DFT results

[LAK ΔSCF on r²SCAN geometries] amorphous In-Ga oxide (In:Ga = 2:1), O atom (neighbours In at 2.08 Å (which has 5 O), In at 2.12 Å (5 O), In at 2.18 Å (5 O), In at 2.61 Å (6 O); 2.58 Å from the defect) at interstitial H (charge -1; as H on metal; nearest metals In at 1.9 Å, In at 1.9 Å, Ga at 2.3 Å, In at 3.2 Å and Ga at 3.3 Å) (remark: not checked against measurements; a learned potential made the glass; usually not the lowest form at this charge; without the cell's charged background, about 0.2 eV higher per unit of positive charge): O 1s core-level binding energy shift relative to the O average in the defect-free film = -0.31 eV
[harmonic transition-state theory on r²SCAN+rVV10//rev-vdW-DF2] bond scission in Si₃H₈* yielding SiH₃SiHSiH₃* + H* on Si-terminated TiSi(210) (axes chosen so that b < c < a) (remark: the same calculation in rev-vdW-DF2 missed its lab check on barriers; an adsorbate has partly split; it probably has a faster way to split): common logarithm of the rate constant of the back reaction in s⁻¹ per site, at 300 °C and unit coverages = 4.6
[r2SCAN meta-GGA] amorphous ternary oxide containing indium and zinc in a mole ratio of 5 to 1, In atom (bonded to 5 O; 3.68 Å from the defect) at interstitial H (charge +1; as a hydroxyl; nearest metals Zn at 2.4 Å, In at 2.6 Å, In at 2.7 Å, In at 2.8 Å and Zn at 2.8 Å) (remark: not checked against measurements; a learned potential made the glass; without the cell's charged background, about 0.2 eV higher per unit of positive charge; with the core hole its sign may differ): initial-state In 1s core-level shift (CLS) from the mean In binding energy in the defect-free film = -0.09 eV, defect-induced initial-state shift in the In 1s binding energy of the same atom = 0.04 eV
[r²SCAN on r²SCAN+rVV10 geometries] Ru(0001)-(2×2) with 0.25 ML of O in hcp sites, C atom (bonded to 3 H and C; 5.1 Å above the adsorbate-free surface's top heavy atom; one of 3 alike) of intact adsorbed Mo(NtBu)2(NMe2)2, coverage 0.57 per nm² (remark: the hole is probably overscreened in this small cell; a charge-transfer final state, so the main line may lie higher): net Bader charge of the core-ionized carbon atom, core-hole charge included = -1.09 e, number of electrons gained by the adsorbate on core-hole formation from Bader analysis, which overestimates the charge transfer = 0.65
[r2SCAN meta-GGA] interfacial Ag in the Ir(111)/Si₃N₄(0001) coincidence interface (beta polymorph of Si₃N₄), substituting for Ir 0.9 Å from the interface plane, one solute atom per 1.60 nm², matched at 25:3 surface cells, rotated by 30°, Si3N4 strained by 3.2% and 3.2% (remark: not checked against measurements; an idealized interface, with no sites tried inside the Si3N4): energy change on moving the solute from a substitutional site in bulk Ir to the segregation site = -1.21 eV
[PBEsol on r²SCAN geometries] IrO₂ (iridium oxide) in P4₂/mnm, no. 136, vacancy-mediated Bi diffusion, on Ir's site, paired with a vacancy of Ir, rich limits set by the pure elements or spontaneous vacancies, ignoring other compounds (remark: the same calculation in r2SCAN missed its lab check; diffusion in real samples may be far faster): Ea for diffusion, equilibrium cv, Ir-rich = 7.18 eV, Ea for diffusion, equilibrium cv, O-rich = 4.52 eV
[LAK with a full core hole on r²SCAN geometries] amorphous In-Zn oxide (In:Zn = 1:1), O atom (neighbours Zn at 2.06 Å (which has 4 O), Zn at 2.17 Å (5 O), In at 2.22 Å (6 O), In at 2.29 Å (6 O), In at 2.29 Å (6 O)), defect-free, quenched sample 6, 1 eV broadening, energy scale calibrated to ZnO's measured peak (remark: not checked against measurements; a learned potential made the glass): O K-edge σ_abs at peak 1 of 2 = 1.08 Mb, O K-edge absorption cross section at the 2nd of 2 peaks = 0.87 Mb
[DFT (PBEsol)] hydroxylated hexagonal La2O3(0001), with 10.0 OH per nm², band of the Hf-O stretch of O bonded to Hf and three La (mixed with the skeletal bend at La bonded to eight O; one mode per cell) at the reacting site after the step O-HfCl3* + H2O → O-HfCl2(OH)* + HCl (earlier: HfCl4 binds at O-H and loses Cl as HCl), 1.2 nm² cell (remark: such values missed their lab check in r2SCAN+rVV10; one of several forms of this termination; the product may have lower forms): ω_harm = 642 1/cm
[HSE06-D3(BJ)//r²SCAN+rVV10] low-cristobalite SiO₂(101) carrying 4.9 single (Q³) SiOH groups per 100 Å², reaction O-AsCl2* + H2O → O-AsCl(OH)* + HCl (co-reactant's ligand exchange; following O-H* + AsCl3 → O-AsCl2* + HCl; the grafted As is bonded to one O of the surface), 1.63 nm² cell (remark: r2SCAN+rVV10 missed its lab check on barriers; a higher saddle may lie on the way): intrinsic activation energy (adsorbed state to transition state) = 1.01 eV, ΔE‡ relative to separated reactants = 0.24 eV, reverse barrier from the adsorbed products = 0.34 eV, overall energy barrier including desorption (largest rise from any state to a subsequent one) = 1.08 eV
[r²SCAN with semicore states] amorphous In-Ga-Zn-O (In:Ga:Zn = 1:3:6), Zn atom (bonded to 4 O at 1.89 to 2.05 Å), defect-free, quenched sample 8 (remark: such values missed their lab check; a learned potential made the glass; the sign means little, as η is near 1): ⁶⁷Zn quadrupolar coupling constant C_Q = -19.4 MHz
[harmonic transition-state theory on rev-vdW-DF2] reaction Zr(CH3NCH2)* → Zr* + CH3NCH2* on Al-terminated D023-ZrAl3(110) (remark: this method missed its lab check on barriers): log10 of the rate constant of the forward reaction in s⁻¹ at 200 °C = -0.4, log10 of the rate constant of the forward reaction in s⁻¹ at 300 °C = 1.9, log10 of the rate constant of the forward reaction in s⁻¹ at 400 °C = 3.5, common logarithm of the rate constant of the back reaction in s⁻¹ per site, at 300 °C and unit coverages = 8.8
[PBE0-D3(BJ)/SMD//B3LYP-D4] the aqueous cleavage of the Sn-O bond of Sn(OH)3-OSn(OH)3 (a cluster model of SnO2) by F⁻, 6 further explicit waters, etchant at 1 mol/L, an alternative to the lowest path found, a path on which the metal first binds the new group (remark: this method missed its lab check; rough, as a constrained structure stands in for a saddle; the metal has fewer neighbors than in many solids, so may react far more easily than its film; the metal may hold too few waters; ωB97M-V's barriers on metals are below measured ones; forms with a further bridge, which can be much lower, were left out): overall free-energy barrier ΔG‡ (25 °C, largest climb from the reactants or any earlier minimum) = 50.8 kJ mol⁻¹
[r²SCAN+rVV10] single Ru adatom on Cl-covered Pt(111) (θ_Cl = 0.25 ML) (remark: this method missed its lab check on metal adatoms; the adatom is metastable, as it's lower once it enters or rearranges the surface; functionals disagree on its spin; the slab's magnetism may be an artefact; the clean slab's structure differs between functionals; the added element's arrangement is assumed): energy change on adsorbing an isolated atom on the surface (negative if bound) = -6.112 eV
[HSE06 hybrid DFT] BiSbTe3 in P2/m, Ru on Bi's site, an ordered alloy (remark: this method missed its lab check): highest stable charge state = 0.00 e, minimum stable charge q_min = -1 e
[r²SCAN on r²SCAN+rVV10 geometries] 2H-MoTe2 (P63/mmc) with N on 1% of the Te sites (2.6×10²⁰ cm⁻³), bulk layered crystal, periodic array of neutral dopants, at the undoped r2SCAN+rVV10 lattice, no spin-orbit coupling (remark: not checked against measurements; its carriers are neither clearly free nor bound): CBM shift upon doping, with host-core alignment = 0.030 eV, spectral weight retained by the conduction band edge = 92 %, CBM weight on N = 0.2 %, CBM spin splitting (minority − majority) = 0.011 eV
[r²SCAN + T-matrix and Boltzmann transport] 4H-SiC, Zn-for-Si substitution (Zn_{Si}), 4H polytype, hexagonal (h) Si site, charge -1, 1 unpaired electron, no free-carrier scattering, 1e20 defects/cm³, averaged over directions (remark: this method missed its lab check on dopants that give free carriers; the defect's scattering is probably a little low; leaves out scattering by the defect's spin or reorientation; rough, as its electronic state depends on the k-points): lattice thermal conductivity at 300 K with defect scattering from force-constant changes only = 238 W m-1 K-1